Calculated properties

compound & system & functional & remark & result \\
\hline
amorphous In-Ga oxide (In:Ga = 1:5) & Ga atom (bonded to 5 O; to 4 O without the defect; 3.55 Å from the defect) at an O vacancy holding two H (charge 0; as two H on metals; the missing O was bonded to 1 In and 2 Ga; nearest metals Ga at 2.0 Å, In at 2.0 Å, Ga at 2.4 Å, Ga at 3.0 Å and Ga at 3.2 Å) & HSE06 on r2SCAN geometries & such values missed their lab check; a learned potential made the glass & ⁷¹Ga quadrupole coupling C_Q (eQV_zz/h) 11.5 MHz \\
Ga$_2$O$_3$ with an amorphous structure & Ga atom (with a share of the trapped electrons; neighbours O at 1.82, 1.92 and 1.95 Å; nearest metal Ga at 2.33 Å; 3.89 Å from the defect) at interstitial H (charge -1; as a hydroxyl; nearest metals Ga at 2.5 Å, Ga at 2.5 Å, Ga at 2.8 Å, Ga at 2.9 Å and Ga at 3.1 Å) & HSE06 on r2SCAN geometries & such values missed their lab check; a learned potential made the glass; metals trap two of the electrons & ⁷¹Ga quadrupole coupling C_Q (eQV_zz/h) -32.3 MHz; EFG asymmetry parameter η 0.60 \\
amorphous In-Ga-Zn-O (In:Ga:Zn = 1:4:1) & Ga atom (bonded to 4 O; 2.25 Å from the defect) at an O vacancy with one H 2.5 Å away (charge +1; as H on metal; the missing O was bonded to 3 Ga; the metals nearest to the vacant site are Ga at 1.8 Å, Ga at 2.2 Å, Ga at 2.3 Å, Zn at 2.8 Å and Ga at 3.1 Å) & r²SCAN & such values missed their lab check; a learned potential made the glass & ⁷¹Ga quadrupole coupling C_Q (eQV_zz/h) 30.8 MHz; EFG asymmetry parameter η 0.63 \\
amorphous Ga-Zn mixed oxide with a molar Ga-to-Zn ratio of 2:1 & Ga atom (bonded to 4 O; 3.61 Å from the defect) at an O vacancy (charge +2; the missing O was bonded to 2 Ga and 1 Zn; nearest metals Zn at 2.6 Å, Zn at 3.0 Å, Ga at 3.1 Å, Ga at 3.2 Å and Ga at 3.6 Å) & r²SCAN & such values missed their lab check; a learned potential made the glass; the sign means little, as η is near 1 & ⁷¹Ga quadrupole coupling C_Q (eQV_zz/h) 9.1 MHz; EFG asymmetry parameter η 0.91 \\
amorphous In-Ga oxide (In:Ga = 2:1) & Ga atom (bonded to 4 O at 1.82 to 2.00 Å), defect-free, quenched sample 6 & r²SCAN & such values missed their lab check; a learned potential made the glass & ⁷¹Ga quadrupole coupling C_Q (eQV_zz/h) -31.9 MHz; EFG asymmetry parameter η 0.87 \\
amorphous In-Ga oxide (In:Ga = 1:2) & Ga atom (bonded to 4 O at 1.84 to 1.88 Å), defect-free, quenched sample 5 & r²SCAN & such values missed their lab check; a learned potential made the glass; the sign means little, as η is near 1 & ⁷¹Ga quadrupole coupling C_Q (eQV_zz/h) 14.0 MHz; EFG asymmetry parameter η 0.99 \\
amorphous Ga-Zn mixed oxide with a molar Ga-to-Zn ratio of 5:1 & Ga atom (bonded to 4 O; 2.77 Å from the defect) at interstitial H (charge -1; as H on metal; nearest metals Ga at 1.7 Å, Ga at 1.8 Å, Ga at 2.8 Å, Ga at 3.0 Å and Ga at 3.6 Å) & LAK on r2SCAN geometries & such values missed their lab check; a learned potential made the glass; usually not the lowest form at this charge; includes a lasting rearrangement of the glass & ⁷¹Ga quadrupole coupling C_Q (eQV_zz/h) 22.2 MHz \\
amorphous In-Ga-Zn-O (In:Ga:Zn = 3:1:2) & Ga atom (bonded to 4 O; 3.88 Å from the defect) at an O vacancy (charge 0; the missing O was bonded to 4 In; nearest metals In at 2.0 Å, In at 2.1 Å, In at 2.2 Å, In at 2.6 Å and Ga at 3.5 Å) & HSE06 on r2SCAN geometries & such values missed their lab check; a learned potential made the glass; includes a lasting rearrangement of the glass & ⁷¹Ga quadrupole coupling C_Q (eQV_zz/h) 12.5 MHz \\
amorphous In-Ga-Zn-O (In:Ga:Zn = 5:1:6) & Ga atom (bonded to 4 O; 2.42 Å from the defect) at an O vacancy with one H 2.7 Å away (charge -1; as H on metal; the missing O was bonded to 2 In and 2 Zn; the metals nearest to the vacant site are In at 1.7 Å, Zn at 1.9 Å, In at 2.0 Å, Zn at 2.7 Å and Ga at 3.6 Å) & HSE06 on r2SCAN geometries & such values missed their lab check; a learned potential made the glass; it may ionize in a larger cell; metals trap two of the electrons, and in HSE06 such forms are almost never as stable as charge +1 & ⁷¹Ga quadrupole coupling C_Q (eQV_zz/h) -13.4 MHz \\
amorphous In-Ga-Zn-O (In:Ga:Zn = 2:3:1) & Ga atom (bonded to 4 O; 2.77 Å from the defect) at interstitial H (charge -1; as a hydroxyl; nearest metals Ga at 2.4 Å, Ga at 2.5 Å, In at 2.6 Å, Ga at 2.8 Å and In at 3.2 Å) & HSE06 on r2SCAN geometries & such values missed their lab check; a learned potential made the glass; the structure isn't a minimum in HSE06; metals trap two of the electrons, and in HSE06 such forms are almost never as stable as charge +1 & ⁷¹Ga quadrupole coupling C_Q (eQV_zz/h) 19.6 MHz \\
amorphous Ga-Zn mixed oxide with a molar Ga-to-Zn ratio of 1:1 & Ga atom (bonded to 5 O; 3.38 Å from the defect) at an O vacancy holding two H (charge 0; as two H on metals; the missing O was bonded to 2 Ga and 1 Zn; nearest metals Ga at 1.7 Å, Ga at 2.0 Å, Zn at 2.4 Å, Zn at 3.0 Å and Zn at 3.3 Å) & LAK on r2SCAN geometries & such values missed their lab check; a learned potential made the glass & ⁷¹Ga quadrupole coupling C_Q (eQV_zz/h) -19.2 MHz \\
amorphous In-Ga-Zn-O (In:Ga:Zn = 1:3:6) & Ga atom (bonded to 4 O at 1.79 to 1.89 Å), defect-free, quenched sample 6 & HSE06 on r2SCAN geometries & such values missed their lab check; a learned potential made the glass & ⁷¹Ga quadrupole coupling C_Q (eQV_zz/h) 17.1 MHz \\
amorphous In-Ga-Zn-O (In:Ga:Zn = 1:2:1) & Ga atom (bonded to 4 O at 1.79 to 1.95 Å), defect-free, quenched sample 6 & r²SCAN & such values missed their lab check; a learned potential made the glass & ⁷¹Ga quadrupole coupling C_Q (eQV_zz/h) -23.7 MHz; EFG asymmetry parameter η 0.53 \\
amorphous In-Ga-Zn-O (In:Ga:Zn = 3:2:1) & Ga atom (bonded to 4 O; to 5 O without the defect; 2.20 Å from the defect) at an O vacancy holding one H (charge -1; as H on metal; the missing O was bonded to 1 In, 2 Ga and 1 Zn; nearest metals Ga at 1.8 Å, Ga at 2.2 Å, In at 2.5 Å, Ga at 3.0 Å and Zn at 3.2 Å) & HSE06 on r2SCAN geometries & such values missed their lab check; a learned potential made the glass; it may ionize in a larger cell; metals trap two of the electrons, and in HSE06 such forms are almost never as stable as charge +1; includes a lasting rearrangement of the glass & ⁷¹Ga quadrupole coupling C_Q (eQV_zz/h) 25.6 MHz \\
amorphous In-Ga mixed oxide with a molar In-to-Ga ratio of 1:1 & Ga atom (neighbours O at 1.81, 1.87, 1.99 and 2.08 Å; H at 1.59 Å; nearest metal Ga at 3.04 Å; 1.58 Å from the defect) at an O vacancy with one H 3.2 Å away (charge -1; as H on metal; the missing O was bonded to 3 In and 1 Ga; the metals nearest to the vacant site are Ga at 1.7 Å, In at 1.8 Å, In at 2.5 Å, Ga at 3.6 Å and Ga at 3.7 Å) & HSE06 on r2SCAN geometries & such values missed their lab check; a learned potential made the glass; metals trap two of the electrons, and in HSE06 such forms are almost never as stable as charge +1; the sign means little, as η is near 1 & ⁷¹Ga quadrupole coupling C_Q (eQV_zz/h) 16.2 MHz; EFG asymmetry parameter η 0.87 \\
amorphous In-Ga-Zn-O (In:Ga:Zn = 2:1:2) & Ga atom (bonded to 4 O; 2.40 Å from the defect) at interstitial H (charge +1; as a hydroxyl; nearest metals Ga at 2.4 Å, Zn at 2.4 Å, Ga at 2.9 Å, Zn at 3.0 Å and In at 3.3 Å) & LAK on r2SCAN geometries & such values missed their lab check; a learned potential made the glass & ⁷¹Ga quadrupole coupling C_Q (eQV_zz/h) -11.4 MHz \\
InGaZnO$_4$ with an amorphous structure & Ga atom (bonded to 4 O; 3.91 Å from the defect) at an O vacancy holding one H (charge -1; as H on metal; the missing O was bonded to 1 In, 2 Ga and 1 Zn; nearest metals Zn at 1.9 Å, Ga at 1.9 Å, In at 2.5 Å, Ga at 2.9 Å and Ga at 3.1 Å) & r²SCAN & such values missed their lab check; a learned potential made the glass; it may ionize in a larger cell; metals trap two of the electrons, and in HSE06 such forms are almost never as stable as charge +1; includes a lasting rearrangement of the glass & ⁷¹Ga quadrupole coupling C_Q (eQV_zz/h) 12.3 MHz; EFG asymmetry parameter η 0.58 \\